Computed values

With hybrid DFT (HSE06), we obtain for O_i in amorphous InGaZnO₄ (at a site where it rests at charge 0 as a peroxide ion, with O bonded to Zn at 1.97 Å, Zn at 2.02 Å, In at 2.52 Å, and O bonded to Ga at 1.92 Å, In at 2.23 Å) (remark: a learned potential made the glass; not checked against measurements, and a related check on crystals missed; one site in one model) a transition level above valence band (0/-2) of 1.67 eV. Calculations on the reaction Te (adatom) + As (top layer) → Te (top layer) + As (adatom) (an adatom's exchange into the top layer) on bare AlAs(110) surface (1.36 nm² cell) with r2SCAN+rVV10 (remark: its electronic state is in doubt) yield a zero-point correction to the activation barrier of -0.01 eV. Calculations on interstitial Na in diamond cubic Si (space group Fd-3m) with r2SCAN with HSE06 band edges + a hydrogenic model with r2SCAN's band mass (remark: a lower state may be missing) yield a transition level above valence band (+1/0) of 1.11 eV and a transition level below conduction band (+1/0) of 0.03 eV. Measurements on Si (Fd-3m) find a defect level below the conduction band of 0.032 eV (for Na, donor, interstitial, implanted, annealed 720 C) and a defect level below the conduction band of 0.032 eV (for Na, donor, interstitial, implanted, annealed 670 C). Calculations on a freestanding 4.04 nm (110) film of W (space group Im3̄m) (18 atomic layers) with DFT (r2SCAN) yield a relaxed interlayer spacing (layers 1 and 2 from the top) of 2.160 Å, a relaxed interlayer spacing (layers 2 and 3 from the top) of 2.252 Å and a relaxed interlayer spacing (layers 3 and 4 from the top) of 2.241 Å. With RPBE, we obtain for In on Co's site next to a vacancy of Co in fluorite-type CoSi2 (space group Fm-3m) (in the lowest form on its migration path) (remark: not checked against measurements) a relaxation volume of 13.0 Å³. With r2SCAN+rVV10, we obtain for fluorinated m-HfO₂(001), 7.6 bridging F nm⁻², after an uptake of 1.9 HF nm⁻² (1.05 nm² cell) (remark: the starting surface has a lower form) a mean Bader charge before the modification (surface O bonded to 1 H of the added atoms) of -1.22 e, a mean Bader charge after the modification (surface O bonded to 1 H of the added atoms) of -1.30 e, a mean length of the intact back bonds to Hf before the modification (surface O bonded to 1 H of the added atoms) of 1.942 Å and a mean length of the intact back bonds to Hf after the modification (surface O bonded to 1 H of the added atoms) of 2.084 Å. With ωB97M-V//ωB97X-D3(BJ), we obtain for the gas-phase dissociation SiCl(OEt)⁻ → Si(OEt)⁻ + Cl (remark: not checked against measurements) a dissociation energy at 0 K of 4.73 eV. Calculations on Na at the Sn position (NaSn) in rutile SnO₂ (space group P4₂/mnm) with r2SCAN with HSE06 band edges (remark: a further charge may be stable) yield a highest stable charge of 0.00 e and a lowest stable charge of -3 e. Calculations on Al(Hf) substitutional point defect at the 180° domain wall with (010) wall plane in FE orthorhombic Pca2_1 Hf₀.₅Zr₀.₅O₂ (with the tetragonal pattern kept and the polar layers in register, cations ordered in planes that alternate along c, charge -1, defect at (0, 0, 0) of the non-polar parent's cell, one defect per 53 Å² of wall) with r2SCAN+rVV10 yield a shortest bond of Al (at its best place at the wall) of 1.83 Å, a Bader charge of Al (at its best place at the wall) of 2.58 e, a shortest bond of Al (in its preferred domain) of 1.89 Å and a Bader charge of Al (in its preferred domain) of 2.60 e. Calculations on a freestanding 1.71 nm (0001) film of Ru (space group P6₃/mmc) (8 atomic layers, 300 K, current along [11-20], by projection on atomic spheres) with DFT (r2SCAN) yield a share of the ballistic conductance (layer 1 from the top) of 16.3 %, a share of the ballistic conductance (layer 2 from the top) of 10.9 %, a share of the ballistic conductance (layer 3 from the top) of 11.2 % and a share of the ballistic conductance (layer 4 from the top) of 11.5 %. Calculations on monoclinic P21/c HfO₂ with 3.12% cation-site Sr doping and 1.56% of O sites vacant for charge compensation (clamped to the polar phase's (001) plane at -3% biaxial strain, in its own lowest orientation, one quasi-random Hf31SrO63 cell) with HSE06 on r2SCAN+rVV10 geometries (remark: not checked against measurements) yield a computed band gap (counting any defect levels) of 5.5 eV. With r2SCAN+rVV10//rev-vdW-DF2, we obtain for CH₃CHCH₂ on the Si-terminated (101̄2) surface of TaSi₂ (remark: the same calculation in rev-vdW-DF2 missed its lab check) an adsorption energy (negative if bound) of -1.23 eV and a formation energy (against CH4(g) and H2(g)) of 1.94 eV.